Computed values

[hybrid DFT (HSE06)] AlCs2H5 (P4/mmm): average volume per atom = 19.8 A^3/atom
[DFT (PBEsol)] Al2Ga2NP3 (P1), neutral phosphorus vacancy (site 2 of 3), relative to the pure elements, supercell of 32 atoms (remark: doubtful): E_f = 2.50 eV